formula	system	functional	remark	r(C···Si) of the scissile bond in the transition structure [Å]	imaginary frequency of the transition state (magnitude, rigid slab) [cm-1]	q_ads(TS), net Bader charge [e]	zero-point energy contribution to the forward activation barrier [eV]
SiH₃CH₃* dissociation to CH₃* and SiH₃* on the Si-terminated NiSi₂(111) surface at a precoverage of 9.5 Cl nm⁻²	1.15 nm² cell	rev-vdW-DF2	the barrier may be too high, as the path starts above the reactants' lowest state; the surface itself rearranges; the layer rearranges into a higher form than its reference, and a lower one may exist	2.77	122	-0.16	-0.04